formula, symmetry, system, functional, remark, result
regular Ge-O bond near the interface of GeO2 on Ge(001), -, "1.4 Å into the amorphous GeO2 from interface 1, total charge 0, reaction: Ge-O + H2 → Ge-H + H-O", DFT (r2SCAN), one path at one site in one model; may include a change elsewhere in the stack; not checked against measurements, ETS − EIS 1.52 eV; reverse activation energy 1.71 eV; reaction energy ΔEr (EFS − EIS) -0.18 eV
the reaction SiBrCl* → SiBr* + Cl* on Sc/Si-terminated ScSi(010) (axes c < a < b), -, -, r2SCAN+rVV10//rev-vdW-DF2, "the same calculation in rev-vdW-DF2 missed its lab check; the barrier may be far too high, as the path may not begin at the reactant's lowest pose; the saddle is mainly another motion than the bond's breaking", activation energy (Ea) relative to the adsorbed reactant state 0.58 eV
solution reaction HF + B(NH2)2(NHB(NH2)2) → BF(NH2)2 + B(NH2)3 (solvent: water), -, "in pure water, 1 M undissociated molecules, continuum solvation only", DLPNO-CCSD(T)/CBS//B3LYP-D4 plus ωB97M-V/SMD solvation, checked against only a few measurements; the continuum hydrates HF too weakly, reaction free energy at 25 °C -65.5 kJ/mol
H absorbed interstitially just under the (110) surface of W, -, "most favorable subsurface site in the top 2.15 Å for the most weakly adsorbed atom at a coverage of 10.5 H atoms per nm² (6 per supercell), the rest left on the surface", r2SCAN+rVV10 on rescaled rev-vdW-DF2 geometries, the same calculation in rev-vdW-DF2 missed its lab check on pure metals, energy relative to adsorbed H 1.39 eV
SiH3SiH2SiH2–H bond-breaking step Si3H8* → SiH3SiH2SiH2* + H* on Si-terminated TaSi2(10-12) with 7.9 CH3O nm⁻² preadsorbed, -, surface cell area 1.53 nm², optB88-vdW//rev-vdW-DF2, "the same calculation in rev-vdW-DF2 missed its lab check on clean surfaces' barriers; the layer has a lower arrangement that the search missed; the surface itself rearranges; counts from the reactant's rearranged layer; the top may be too high, as its layer is in a higher form than the reactant's; the search may have missed a lower arrangement of the layer; may include a further rebuilding of the surface; getting through the layer probably has a higher barrier", transition-state energy relative to the gas-phase reactant 0.85 eV
zinc-blende GaAs, F-43m, "Ga on As's site next to S on As's site, in its lowest form at each charge", DFT (r2SCAN), -, "relaxation volume (charge state -1, electron reservoir at the VBM) 1.9 Å3; V_rel (q = -1, EF = CBM) -15.9 Å3; lower bound over defect orientations of the formation energy change per unit tensile biaxial strain in the (001) plane, charge -1, Fermi level at VBM -13 meV/%; (dE_f/dε_∥)_max over orientations, (001) biaxial strain, tension positive, q = -1, EF = E_VBM -2 meV/%; strain derivative of the defect formation energy for uniaxial stress along [110] (tensile strain positive), charge state -1, EF at the VBM, minimum over defect orientations -10 meV/%; strain coefficient of the formation energy (tension positive) for uniaxial loading along [110] with free lateral relaxation, most positive over orientations, charge -1, Fermi level at EV 1 meV/%"
ferroelectric orthorhombic (Pca2_1) Hf0.5Zr0.5O2(111) sandwiched between short-circuited Ir(111) electrodes, -, "6 cation planes thick, ordered alloy, fcc Ir strained to fit the film, abrupt single-domain model, polarization counted from cubic fluorite, with 1/2 O removed and 1/2 N added for each outermost cation at its top interface, polarized away from the top interface, planes counted from the interface that the polarization points away from", r2SCAN+rVV10, not checked against measurements, mean QTAIM charge of the cations in cation plane 1 2.57 e; mean QTAIM charge of the cations in cation plane 2 2.67 e; mean QTAIM charge of the cations in cation plane 3 2.67 e; mean QTAIM charge of the cations in cation plane 4 2.67 e; mean QTAIM charge of the cations in cation plane 5 2.67 e; mean QTAIM charge of the cations in cation plane 6 2.55 e
aluminium nitride, -, "(Zr_Al–Va_N) defect complex, charge -1, spin 1/2, about Cs symmetry, nucleus: Al with 3 N at 1.92 to 1.95 Å, 2.85 Å from the atom with the most spin, mean of 2 alike", DD-PBE0 on HSE06 geometries, the isotropic part lacks core polarization, ²⁷Al Fermi contact coupling A_iso 199 MHz; ²⁷Al dipolar hyperfine coupling b (A∥ = a_iso + 2b) 14.1 MHz
half-reaction [WOF3(OH)(H2O)](aq) + H⁺(aq) + e⁻ ⇌ [WOF3(H2O)2](aq), -, -, PBE0-D3(BJ)/SMD//B3LYP-D4 with 12 explicit outer waters, the method's mean absolute error on like measurements is 0.19 V, standard reduction potential vs. SHE -0.44 V
product complex of the gas-phase protolysis Rh(EtCp)(CO)2 + HCl → RhCl(CO)2 + EtCpH, -, singlet; EtCpH: 1-ethylcyclopentadiene, PW6B95-D3(BJ)//ωB97X-D3(BJ), not checked against measurements, enthalpy change from the free reactants at 298 K -18.7 kJ/mol
Re adatom on bare RuAl(110), -, -, RPBE, the same calculation in r2SCAN+rVV10 missed its lab check on barriers, "surface migration energy by the hopping mechanism, easiest direction 1.332 eV"
"monolayer of AlInTe3 adopting the α-In2Se3 structure, layer sequence Te–In–Te–Al–Te from top to bottom", -, "polar starting point (bottom metal in tetrahedra, top metal in octahedra), relaxed", r2SCAN+rVV10, not checked against measurements; another form is lower than the polar one, Ev relative to the top-surface vacuum level (maximum at k = 0.23 × ΓM from Γ) -5.657 eV; conduction band minimum at M relative to the top vacuum level -4.771 eV
Sc(Me-amd)Cp2 adsorbed on Al/Sc-terminated Al3Sc(111) precovered with 2.0 (Cp) per nm², -, "2.03 nm² cell, Me-amd: N,N'-dimethylacetamidinate", RPBE//rev-vdW-DF2, the same calculation in rev-vdW-DF2 missed its lab check on clean surfaces, adsorbate binding energy (negative = attractive) 0.50 eV; change in adsorption energy relative to the clean surface (positive = weaker binding) 0.37 eV
SiBr2I2 adsorbed on Si-terminated ZrSi2(021) (axes c < a < b), -, -, optB88-vdW//rev-vdW-DF2, "the same calculation in rev-vdW-DF2 missed its lab check on binding energies; some starts fell apart, so it may be short-lived", harmonic Gibbs free energy of adsorption at 10 Pa and 200 °C 0.37 eV; harmonic Gibbs free energy of adsorption at 10 Pa and 300 °C 0.63 eV; harmonic Gibbs free energy of adsorption at 10 Pa and 400 °C 0.89 eV
adsorbate-free Al(111) surface, -, "ordered monolayer of the carboxylic acid C5H10O2 (R-COOH → RCOO* + ½ H2, R = butyl), 4.15 × 10¹⁴ molecules/cm², 2 per cell", rev-vdW-DF2, this kind of calculation missed its lab check; such changes were mostly too negative; a thicker slab binds a little more weakly, work function shift relative to the uncoated surface -1.63 eV
"β-Si3N4(0001) with 6.0 OH and 6.0 NH per nm², after adsorbing 2.7 HCl per nm²", -, 1.50 nm² surface cell, r2SCAN+rVV10, "a rebuilt layer, which a real surface needn't reach; the starting surface has a lower form", broken backbonds per supercell 4
amorphous In-Ga-Zn oxide (In:Ga:Zn = 1:2:1), -, "Ga atom (bonded to 5 O; 3.97 Å from the defect) at interstitial H (charge -1; as H on metal; nearest metals Zn at 1.6 Å, Zn at 1.8 Å, Zn at 2.9 Å, In at 3.3 Å and Ga at 3.5 Å)", LAK on r2SCAN geometries, such values missed their lab check; a learned potential made the glass; usually not the lowest form at this charge; includes a lasting rearrangement of the glass, ⁷¹Ga NMR quadrupolar coupling parameter C_Q -20.4 MHz
V_O with added H near the a-HfO2/a-Al2O3 interface, -, "0.9 Å deep in a-HfO2, measured from interface 1", DFT (r2SCAN), one site in one model; a metastable level in HSE06; the glass itself may hold the carrier; includes a wider rearrangement of the stack; the same calculation in HSE06 missed its lab check, (+1/0) charge transition level above the a-HfO2 VBM 4.05 eV
SiH2ClNH2 + NH3 → SiH2(NH2)2 + HCl (gas-phase protonolysis), -, -, transition-state theory with Eckart tunneling on CCSD(T)//ωB97X-D3(BJ), the same calculation in ωB97M-V missed its lab check on rates, log10 of the high-pressure-limit rate constant (cm³ molecule⁻¹ s⁻¹) at 100 °C -19.9; log10 of the high-pressure-limit rate constant (cm³ molecule⁻¹ s⁻¹) at 200 °C -18.6; log10 of the high-pressure-limit rate constant (cm³ molecule⁻¹ s⁻¹) at 300 °C -17.7; log10 of the high-pressure-limit rate constant (cm³ molecule⁻¹ s⁻¹) at 400 °C -17.0
F_O in a-InGaZnO4 (cooling rate 3 K/ps), -, "fourfold O site in the pristine host, with Zn at 1.98 Å and In at 2.15, 2.17 and 2.19 Å", DD-PBE0, a learned potential made the glass; not checked against measurements; one site in one model, "Fermi level, counted upwards from the conduction band minimum, at which the ion takes two electrons and parts into a neutral O vacancy and a distant ion (charge +1) 0.45 eV"
amorphous Al2O3 on amorphous InGaZnO4, -, added N atom (bonded to 2 O at 1.22 to 1.23 Å and 1 Ga at 2.10 Å; 3.5 Å into the amorphous InGaZnO4 from the interface) at an O vacancy with added N (charge +5; 3.5 Å into the amorphous InGaZnO4 from the interface) in a stack, hybrid DFT (HSE06), one small model of the interface; includes a wider rearrangement of the stack; an unsure alignment; atoms move off their sites; the defect has rebonded away from its first site, q_IAO(N) in the ground state 0.39 e
amorphous In-Zn mixed oxide with a molar In-to-Zn ratio of 1:2, -, "O atom (bonded to 3 In and 1 Zn at 2.01 to 2.23 Å), defect-free quenched configuration #5", HSE06 on r2SCAN geometries, such values missed their lab check; a learned potential made the glass, ¹⁷O C_Q 2.30 MHz
the reaction Ir(hfac)(CO)2* → Ir(CF3C(O)CC(CF3)O)(CO)2* + H* on Ir(111) precovered with 11.2 Al per nm², -, "1.61 nm² cell, hfac: hexafluoroacetylacetonate", rev-vdW-DF2, "this method missed its lab check on clean surfaces' barriers; the surface itself rearranges; the layer rearranges into a higher form than its reference, and a lower one may exist; the search may have missed a lower arrangement of the layer; only an estimate, as no saddle converged; it binds differently on the clean surface; further bonds break past the saddle", "transition-state destabilisation relative to the clean surface, both energies referenced to the gas (positive = less stable) -1.58 eV"
rutile stannic oxide, -, "(In_Sn–Nb_Sn) defect complex, charge +1, spin 1/2, about Cs symmetry, nucleus: In with 6 O at 2.09 to 2.28 Å, part of the defect, 2.28 Å from the atom with the most spin", r2SCAN on HSE06 geometries, the isotropic part lacks core polarization, Fermi contact hyperfine parameter a of ¹¹⁵In -54.6 MHz; ¹¹⁵In dipolar hyperfine coupling T (A∥ = A_iso + 2T) -1.82 MHz
"amorphous multicomponent oxide with In, Ga and Zn cations in a mole ratio of 2:1:2", -, "Zn atom (neighbours O at 1.92, 2.00 and 2.02 Å; H at 1.63 Å; nearest metal In at 3.05 Å; 1.63 Å from the defect) at an O vacancy holding one H (charge +1; as H on metal; the missing O was bonded to 3 In and 1 Zn; nearest metals In at 1.8 Å, Zn at 2.0 Å, In at 2.2 Å, Ga at 3.5 Å and Zn at 3.7 Å)", LAK on r2SCAN geometries, such values missed their lab check; a learned potential made the glass; includes a lasting rearrangement of the glass, ⁶⁷Zn quadrupolar coupling constant C_Q 18.0 MHz; EFG tensor asymmetry 0.72
beta-gallia, "C2/m, no. 12", "(Be_Ga–Si_Ga) defect complex, charge +1, spin 1/2, on the Ga site with 4 O at a mean 1.84 Å and the Ga site with 4 O at a mean 1.84 Å, about Cs symmetry, nucleus: Si with 4 O at 1.64 to 1.65 Å, part of the defect, 3.22 Å from the atom with the most spin", hybrid DFT (HSE06), -, spin-up minus spin-down electron count in the atom's Voronoi cell -0.001 electrons
gaseous Mo(C5H8N2)(CO)5 (C5H8N2 has SMILES Cn1[c-][n+](C)cc1), -, "from the crystal with space group Cc, 4 formula units per primitive cell, hypothetical packing copied from the Cr analogue", rev-vdW-DF2, -, dipole moment μ 8.33 D; lowest vibrational frequency in the harmonic approximation 23 cm⁻¹; average Mo–C bond length 2.075 Å
BN, F-43m, "Hf migration by the interstitial mechanism, path: the lowest for long-range travel, charge +2", DFT (PBEsol), not checked against measurements, "lowest eigenvalue of the saddle-point elastic dipole tensor relative to the orientation-averaged ground state (positive for lattice expansion) -15.1 eV; intermediate principal component of the activation elastic dipole, saddle point minus orientation-averaged ground state (positive if it expands the crystal) -4.8 eV; max. principal value of the migration dipole tensor, transition state minus orientational average of the ground state (> 0 for expansion) 11.7 eV"
reaction SiCl* + H* → HCl* + Si* on Ni/Si-terminated NiSi(010) (axes b < a < c), -, -, harmonic transition-state theory on r2SCAN+rVV10//rev-vdW-DF2, "the same calculation in rev-vdW-DF2 missed its lab check on barriers; only an estimate, as no saddle converged", "lg(kf/s⁻¹) at 200 °C, site-normalised, unit coverages -4.0; lg(kf/s⁻¹) at 300 °C, site-normalised, unit coverages -0.7; lg(kf/s⁻¹) at 400 °C, site-normalised, unit coverages 1.6; common logarithm of the rate constant of the back reaction in s⁻¹ per site, at 300 °C and unit coverages 13.1"
C on Si's site with added H near the interface of nitrided SiO2 on the polar faces of 4H-SiC, -, "0.7 Å into 4H-SiC from interface 1, Si face (0001) of 4H-SiC against nitrided SiO2", hybrid DFT (HSE06), one site in one model; not checked against measurements, energy required to remove the H atom to a free neutral atom at fixed defect charge -1 3.54 eV; energy cost of removing the bound H as a free atom with EF at the conduction band edge of 4H-SiC 3.52 eV
amorphous In-Zn oxide (In:Zn = 1:3), -, "O atom (neighbours Zn at 2.05 Å (which has 5 O), In at 2.13 Å (6 O), In at 2.14 Å (6 O), In at 2.28 Å (6 O); 2.55 Å from the defect) at an O vacancy holding one H (charge -1; as H on metal; the missing O was bonded to 1 In and 3 Zn; nearest metals Zn at 1.3 Å, In at 2.0 Å, Zn at 2.1 Å, Zn at 2.3 Å and Zn at 3.1 Å)", LAK ΔSCF on r2SCAN geometries, "not checked against measurements; a learned potential made the glass; it may ionize in a larger cell; metals trap two of the electrons, and in HSE06 such forms are almost never as stable as charge +1; without the cell's charged background, about 0.2 eV higher per unit of positive charge", ΔBE(O 1s) relative to the O mean in the defect-free film -0.59 eV
product complex of the gas-phase ligand exchange ScCp3 + AlCl3 → ScCp2Cl + AlCpCl2, -, spin singlet, ωB97M-V//ωB97X-D3(BJ), not checked against measurements, enthalpy change from the free reactants at 298 K -175.6 kJ/mol